First-principles data

compound	case	functional	remark	result
Si(110) with an overlayer of SiO$_2$	Si atom (bonded to 1 O at 1.66 Å and 3 Si at 2.32 to 2.35 Å; 4.9 Å from the defect's centre; 1.1 Å into the Si from the interface) at interstitial H (charge -1; 0.3 Å into the Si from the interface) in a stack	PBEsol ΔSCF on HSE06 geometries	atoms' shifts narrowly missed their lab check; one small model of the interface; the frozen core made Si's shifts 12% too large in test molecules	ΔE$_B$(Si 2p) referenced to the mean E$_B$ inside the Si without the defect 0.38 eV; initial-state Si 2p CLS vs. the mean line of the defect-free Si interior 0.00 eV; final-state component of the Si 2p CLS (vs. defect-free Si interior average) 0.38 eV
model 4 of SiO$_2$ on polar 4H-SiC surfaces	Si atom (bonded to 1 F at 1.64 Å and 4 O at 1.68 to 1.74 Å; bonded to the added F; 2.4 Å into the amorphous SiO2 from the interface at the Si face (0001) of 4H-SiC) at a regular C-C bond with added F (charge -1; 0.2 Å into the 4H-SiC from the interface at the Si face (0001) of 4H-SiC) in a stack	r²SCAN ΔSCF on HSE06 geometries	atoms' shifts narrowly missed their lab check; one small model of the interface; the passivant doesn't stay bonded at the defect; the frozen core made Si's shifts 12% too large in test molecules; includes this model's interface dipole	Si 2p XPS peak shift toward higher binding energy relative to the mean line inside defect-free 4H-SiC 1.75 eV